Simulation summary

formula	space group	system	functional	result
KSb4F13	I-4	(100) surface plane, outermost layer F, subsurface Sb, F, F, F, F and F	r²SCAN	outer atoms move out from slab middle (F) 0.04 Å
Sc2Se2S	C2/m	(10-1) surface plane, outermost layer Sc2Se2S, subsurface Sc2Se2S	r²SCAN	outer atoms move out from slab middle (S) -0.05 Å; outer atoms move out from slab middle (Sc) -0.15 Å
BaIrSn3	I4mm	(100) surface plane, outermost layer BaIrSn3, subsurface BaIrSn3	r²SCAN	outer atoms move out from slab middle (Ba) -0.01 Å; outer atoms move out from slab middle (Ir) -0.26 Å; outer atoms move out from slab middle (Sn) 0.09 Å
HfVSi	P4/nmm	(001) surface plane, outermost layer Hf, subsurface Si	r²SCAN	outer atoms move out from slab middle (Hf) -0.20 Å
Ni2VSn	C2/m	(31-1) surface plane, outermost layer Ni2VSn, subsurface Ni2VSn	r²SCAN	outer atoms move out from slab middle (Ni) -0.21 Å; outer atoms move out from slab middle (V) -0.11 Å; outer atoms move out from slab middle (Sn) 0.32 Å
Mn3Pd7	C2/m	(001) surface plane, outermost layer a half-occupied layer of Mn, subsurface Pd and Pd	r²SCAN	outer atoms move out from slab middle (Mn) -0.26 Å
AgAu3Zn2	Cmmm	(010) surface plane, outermost layer Au, subsurface Zn	r²SCAN	outer atoms move out from slab middle (Au) -0.05 Å
TbSb	Fm-3m	(110) surface, ending in half a plane of TbSb over TbSb	r2SCAN+rVV10	outer atoms move out from slab middle (Tb) -0.27 Å; outer atoms move out from slab middle (Sb) 0.06 Å
TaCrP	Pnma	(001) surface, ending in Ta over P	r²SCAN	outer atoms move out from slab middle (Ta) -0.18 Å
Bi2Se	P-3m1	(01-11) surface plane, outermost layer Se, subsurface Bi	r2SCAN+rVV10	outer atoms move out from slab middle (Se) -0.30 Å
CrB-type manganese monoboride	-	(111) surface plane, outermost layer B, subsurface Mn	r²SCAN	outer atoms move out from slab middle (B) -0.06 Å
SrCaCuSi3	Fmmm	(010) surface, ending in half a plane of SrCa over CuSi3	r²SCAN	outer atoms move out from slab middle (Sr) -0.18 Å; outer atoms move out from slab middle (Ca) -0.50 Å
BaHf2O5	C2/m	(001) surface plane, outermost layer a half-occupied layer of Ba, subsurface O	r²SCAN	outer atoms move out from slab middle (Ba) -0.27 Å
tetragonal germanium phosphide	-	(100) surface plane, outermost layer GeP, subsurface GeP	r²SCAN	outer atoms move out from slab middle (P) 0.04 Å; outer atoms move out from slab middle (Ge) 0.20 Å
rubidium hexafluorozirconate	P-3m1	(10-10) surface plane, outermost layer RbF, subsurface 2 F	r²SCAN	outer atoms move out from slab middle (F) -0.02 Å; outer atoms move out from slab middle (Rb) -0.24 Å
Ce3Si2S8Br	C2/c	(20-1) surface plane, outermost layer S, subsurface S, S and S	r²SCAN	outer atoms move out from slab middle (S) -0.06 Å
Ca2ZnSbN	P4/mmm	(100) surface, ending in half a plane of CaSb over CaZnN	r²SCAN	outer atoms move out from slab middle (Ca) -0.08 Å; outer atoms move out from slab middle (Sb) 0.06 Å
NdP5	P21/m	(100) surface, ending in Nd over 3 P	r²SCAN	outer atoms move out from slab middle (Nd) -1.29 Å
Ba3Al2Si2	Immm	(001) surface plane, outermost layer Ba, subsurface Si	r²SCAN	outer atoms move out from slab middle (Ba) 0.02 Å
SrMg2Ag	Cmcm	(001) surface plane, outermost layer Mg, subsurface SrAg	r²SCAN	outer atoms move out from slab middle (Mg) -0.20 Å
ZrIr	Pm-3m	(111) surface, ending in half a plane of Ir over Zr	r²SCAN	outer atoms move out from slab middle (Ir) -0.39 Å
NaGaCr2O8	C2/m	(11-2) surface plane, outermost layer O, subsurface O	r²SCAN	outer atoms move out from slab middle (O) 0.08 Å
Mg2ZrO4	C2/m	(11-1) surface plane, outermost layer O, subsurface O and Mg	r²SCAN	outer atoms move out from slab middle (O) -0.12 Å
calcium triphosphide	P-1	(010) surface plane, outermost layer Ca, subsurface 2 P	r²SCAN	outer atoms move out from slab middle (Ca) -0.50 Å
ordered Mg0.5Zn1.5Hf	P4/mmm	(101) surface plane, outermost layer HfZn, subsurface MgZn	r²SCAN	outer atoms move out from slab middle (Hf) -0.17 Å; outer atoms move out from slab middle (Zn) -0.03 Å
CrV3Se6	P-1	(30-2) surface, ending in CrV3Se6 over CrV3Se6	r²SCAN	outer atoms move out from slab middle (Cr) -0.33 Å
BaPr2NiO5	Immm	(011) surface, ending in half a plane of Ba over O	r2SCAN+U	outer atoms move out from slab middle (Ba) -0.37 Å
La4Cu6MnS10	P-1	(001) surface, ending in half a plane of S over Cu	r²SCAN	outer atoms move out from slab middle (S) -0.10 Å
Ca2Pd2Ga	C2/c	(001) surface plane, outermost layer a half-occupied layer of Ga, subsurface Ca	r²SCAN	outer atoms move out from slab middle (Ga) -0.21 Å
NiMn4O8	C2/m	(20-1) surface plane, outermost layer a half-occupied layer of Ni, subsurface 2 O	r2SCAN+U	outer atoms move out from slab middle (Ni) -0.26 Å
cadmium germanium nitride	I-42d	(001) surface plane, outermost layer a half-occupied layer of N, subsurface CdGe	r²SCAN	outer atoms move out from slab middle (N) -0.08 Å
lithium cuprate	Immm	(101) surface plane, outermost layer a half-occupied layer of Cu, subsurface Li	r²SCAN	outer atoms move out from slab middle (Cu) -0.59 Å